DFT results

Task: estimate the LAK ΔSCF on r2SCAN geometries result for a Zn atom (neighbours O at 1.96, 1.96, 1.96, 2.06 and 2.50 Å; nearest metal Ga at 2.95 Å) in a-InGaZnO4 at a low density of 5.53 g/cm³ (no defects, quench #8) (remark: not checked against measurements; a learned potential made the glass).
Answer: Zn 2p chemical shift in binding energy, referenced to the average of all Zn sites in the defect-free film -0.32 eV

Q: What does HSE06 ΔSCF on r2SCAN geometries give for a Zn atom (with a share of the trapped electrons; neighbours O at 2.00, 2.00 and 2.04 Å; nearest metal Zn at 2.56 Å; 1.87 Å from the defect) at an O vacancy (charge 0; the missing O was bonded to 4 Zn; nearest metals Zn at 1.7 Å, Zn at 1.9 Å, Zn at 2.1 Å, Zn at 2.8 Å and Zn at 2.9 Å) in indium zinc oxide (amorphous, 1 In per 5 Zn) (remark: not checked against measurements; a learned potential made the glass; it may ionize in a larger cell)?
A: The Zn 2p chemical shift in binding energy, referenced to the average of all Zn sites in the defect-free film is -0.65 eV.

Task: estimate the LAK ΔSCF on r2SCAN geometries result for a Zn atom (with a share of the trapped electrons; neighbours O at 1.94, 1.98 and 2.00 Å; nearest metal Zn at 2.50 Å; 1.76 Å from the defect) at an O vacancy holding one H (charge -1; as H on metal; the missing O was bonded to 4 Zn; nearest metals Zn at 1.6 Å, Zn at 1.8 Å, Zn at 1.9 Å, Zn at 2.1 Å and Zn at 2.9 Å) in amorphous Ga-Zn oxide (Ga:Zn = 1:2) (remark: not checked against measurements; a learned potential made the glass; it may ionize in a larger cell; metals trap two of the electrons, and in HSE06 such forms are almost never as stable as charge +1; without the cell's charged background, about 0.2 eV higher per unit of positive charge).
Answer: Zn 2p chemical shift in binding energy, referenced to the average of all Zn sites in the defect-free film -0.69 eV

Task: estimate the r2SCAN ΔSCF result for the nearest metal to an H on metal at an O vacancy holding one H (charge -1; with two electrons trapped on metals) in indium zinc oxide (amorphous, 1 In per 3 Zn) (remark: not checked against measurements; a learned potential made the glass; without the cell's charged background, about 0.2 eV higher per unit of positive charge; most sites may ionize in a larger cell; some sites include a lasting rearrangement of the glass; most sites are probably less stable than at charge +1).
Answer: ΔEB(Zn 2p) relative to the Zn average in the defect-free film (mean of 8 sites where the atom is Zn) 0.11 eV, min. ΔBE(Zn 2p) (8 Zn sites, vs. mean Zn BE of the defect-free film) -0.25 eV and ΔBE(Zn 2p) relative to the Zn mean in the defect-free film (max of 8 Zn sites) 0.62 eV

Q: What does LAK ΔSCF on r2SCAN geometries give for the metal atom (of those within 4 Å) whose 1s level changes most at an O vacancy (charge +2) in a-InGaZnO (In:Ga:Zn = 1:3:6) (remark: not checked against measurements; a learned potential made the glass; without the cell's charged background, about 0.2 eV higher per unit of positive charge; some sites aren't minima in HSE06; some sites include a lasting rearrangement of the glass)?
A: The ΔEB(Zn 2p) relative to the Zn average in the defect-free film (mean of 12 sites where the atom is Zn) is 0.46 eV, the min. ΔBE(Zn 2p) (12 Zn sites, vs. mean Zn BE of the defect-free film) is -0.66 eV, the ΔBE(Zn 2p) relative to the Zn mean in the defect-free film (max of 12 Zn sites) is 1.11 eV, the ΔEB(Zn 2p) relative to the Zn average in the defect-free film (mean of the 9 sites coordinated to 3 O) is 0.65 eV and the ΔEB(Zn 2p) relative to the Zn average in the defect-free film (mean of the 3 sites coordinated to 4 O) is -0.09 eV.

Q: What does HSE06 ΔSCF on r2SCAN geometries give for a Zn atom (neighbours O at 1.90, 1.90 and 1.94 Å; nearest metal Zn at 2.97 Å; 2.58 Å from the defect) at an O vacancy (charge +2; the missing O was bonded to 2 Ga and 1 Zn; nearest metals Zn at 2.6 Å, Ga at 2.9 Å, Ga at 3.0 Å, Ga at 3.1 Å and Ga at 3.2 Å) in gallium zinc oxide (amorphous, 2 Ga per 1 Zn) (remark: not checked against measurements; a learned potential made the glass; without the cell's charged background, about 0.2 eV higher per unit of positive charge)?
A: The Zn 2p chemical shift in binding energy, referenced to the average of all Zn sites in the defect-free film is 0.53 eV.

Task: estimate the HSE06 ΔSCF on r2SCAN geometries result for a Zn atom (neighbours O at 1.92, 1.96, 1.97 and 1.99 Å; nearest metal Zn at 2.90 Å) in amorphous Ga-Zn oxide (Ga:Zn = 1:5) (defect-free, quenched sample 1) (remark: not checked against measurements; a learned potential made the glass).
Answer: Zn 2p chemical shift in binding energy, referenced to the average of all Zn sites in the defect-free film -0.11 eV

Task: estimate the HSE06 ΔSCF on r2SCAN geometries result for a Zn atom (with a share of the trapped electrons; neighbours O at 1.94, 2.02 and 2.17 Å; nearest metal In at 2.63 Å; 2.33 Å from the defect) at interstitial H (charge -1; as a hydroxyl; nearest metals Zn at 2.3 Å, Zn at 2.4 Å, In at 2.5 Å, Zn at 2.8 Å and Zn at 3.1 Å) in a-InGaZnO (In:Ga:Zn = 1:1:2) (remark: not checked against measurements; a learned potential made the glass; metals trap two of the electrons, and in HSE06 such forms are almost never as stable as charge +1; without the cell's charged background, about 0.2 eV higher per unit of positive charge).
Answer: Zn 2p chemical shift in binding energy, referenced to the average of all Zn sites in the defect-free film 0.04 eV

Task: estimate the LAK ΔSCF on r2SCAN geometries result for a Zn atom (neighbours O at 1.93, 1.97 and 2.01 Å; H at 1.62 Å; nearest metal Zn at 3.00 Å; 1.62 Å from the defect) at interstitial H (charge -1; as H on metal; nearest metals Zn at 1.6 Å, In at 2.1 Å, Zn at 2.5 Å, Ga at 2.5 Å and Zn at 3.2 Å) in a-InGaZnO (In:Ga:Zn = 2:1:2) (remark: not checked against measurements; a learned potential made the glass; usually not the lowest form at this charge; includes a lasting rearrangement of the glass; without the cell's charged background, about 0.2 eV higher per unit of positive charge).
Answer: Zn 2p chemical shift in binding energy, referenced to the average of all Zn sites in the defect-free film -0.37 eV